DFT results

| formula | symmetry | system | functional | remark | result |
|---|---|---|---|---|---|
| (110) LiCaCoH$_6$ surface | F-43m | 4.7 Å thin film | PBEsol+DMFT | - | largest long-lived d-shell local moment in the paramagnetic state 0.025 μ_B; max. instantaneous d moment 1.182 μ_B |
| Al6AsN5 | P31m | - | AFQMC | - | cohesive energy of the solid 5.357 eV per atom |
| La3In5 | Cmcm | - | HISS | - | density of electronic states g(E) within roughly 0.4 eV on either side of the Fermi level 0.541 states/eV per atom |
| RbKCa$_2$Sb$_2$ | P4mm | neutral vacant Rb site, 24-atom supercell | PBEsol | doubtful | net spin magnetic moment per cell 0.136 μ_B; highest spin magnetic moment among all atomic sites 0.010 μ_B |
| In$_4$Ga$_2$P$_5$As | Cm | Ge atom occupying a P lattice site (site 2 of 5), 1/15 substitution | PET-MAD-S 1.6 (machine-learned potential) | - | substitutional energy 1.5 eV |
| HgZn$_2$Se$_3$ | Cc | - | PBEsol | without LO-TO splitting | ω$_{max}$(Γ) 222 cm⁻¹ |
| (10-10) Y$_3$Ag$_3$Si$_2$Ge surface | P-62m | 18.1 Å thin film | PBEsol | - | work function 2.9 eV |
| Fe$_3$O$_4$ | Fd-3m | W atom occupying a Fe lattice site (4-fold site), 1/12 substitution | PBEsol | - | substitutional energy 1.1 eV |
| (110) CoNiCu$_3$ surface | I4mm | 3.5 Å thin film | r²SCAN+rVV10 | doubtful: it includes the strain energy of another functional's geometry | surface energy γ 2.3 J m⁻² |
| Pb8SSe3Te4 | R-3m | neutral Pb vacancy (next to 3 Se and 3 Te), 32-atom cell, from the pure elements | LDA | - | E$_f$ 1.9 eV |
| SrAs$_2$SeS$_3$ | P1 | - | PBEsol | - | bulk modulus B 20 GPa |
| Pt$_{11}$Al$_5$ | P2/m | neutral vacant Pt site (site 1 of 7), 32-atom supercell | r²SCAN+SOC | - | density of electronic states g(E) within roughly 0.4 eV on either side of the Fermi level 0.339 states/eV per atom |